Simulation summary

Within HSE06, Ac2SeH4 [No. 166] (constrained to the Ac2SH4 lattice) is found to have a calculated Eg of 3.56 eV.